DFT results

When Cd replacing Mg in MgAg$_6$Zn (P4/mmm) (on 1 of 4 sublattice sites) is calculated with GGA-PBEsol, the density of states within about 0.4 eV of the Fermi level is 0.280 states/eV per atom. When a (110)-oriented chalcopyrite copper indium disulfide surface (I$\bar{4}$2d) (film 9.9 angstroms in thickness) is calculated with PBEsol+U, the electron affinity is 4.59 eV. Experimentally, CuInS2 (chalcopyrite, I-42d) has an electron affinity of 4.04 eV.